In the lab, LiCl (Fm-3m) shows an electronic permittivity of 2.75. Within r²SCAN, wurtzite lithium chloride is found to have a r2SCAN-calculated ε_inf of 2.39. Within r²SCAN, scheelite-type silver perrhenate is found to have a r2SCAN-calculated ε_inf of 4.28. Within r²SCAN, Cd1 Li1 Rb1 Te2 (space group I4̄m2, #119) is found to have a r2SCAN-calculated ε_inf of 5.36. Be4Te3Se (space group P-4m2) was studied in r²SCAN, where its r2SCAN-calculated ε_inf equals 6.62. Ga1 Ge1 O3 (space group P3̄1m, #162) was studied in r²SCAN, where its r2SCAN-calculated ε_inf equals 3.71. Within r²SCAN, B6 O18 Sc1 Sr6 Y1 (space group R3̄, #148) is found to have a r2SCAN-calculated ε_inf of 3.08. Within r²SCAN, Cd4 Se1 Te3 (space group Pmm2, #25) is found to have a r2SCAN-calculated ε_inf of 7.32. K2AgP (space group Cmcm) was studied in r²SCAN, where its r2SCAN-calculated ε_inf equals 5.87. Within r²SCAN, Ga4 Ge1 Sb2 Se1 (space group I4̄, #82) is found to have a r2SCAN-calculated ε_inf of 14.34. LiTaTeO6 (space group R3) was studied in r²SCAN, where its r2SCAN-calculated ε_inf equals 4.35. Al2 Ga3 La3 O14 Sn1 (space group P321, #150) was studied in r²SCAN, where its r2SCAN-calculated ε_inf equals 3.66. In2 S7 Sn3 (space group P2₁/m, #11) was studied in r²SCAN, where its r2SCAN-calculated ε_inf equals 10.49. S3 Te1 Zn4 (space group Pmn2₁, #31) was studied in r²SCAN, where its r2SCAN-calculated ε_inf equals 6.04. chalcopyrite zinc germanium arsenide was studied in r²SCAN, where its r2SCAN-calculated ε_inf equals 13.52. Nb1 O4 Ta1 (space group I4₁/a, #88) was studied in r²SCAN, where its r2SCAN-calculated ε_inf equals 9.10. Ag1 Al1 S1 Te1 (space group Cc, #9) was studied in r²SCAN, where its r2SCAN-calculated ε_inf equals 6.54.